Computed values

RPBE//rev-vdW-DF2 run on the reaction TaCl5* + AlI3* → AlClI3* + TaCl4* on Al-terminated Al3Ta(110) (remark: the path may rise further; a much lower path may exist; only an estimate, as no saddle converged; further bonds break past the saddle) finished: E_act vs. separately adsorbed reactants = 1.47 eV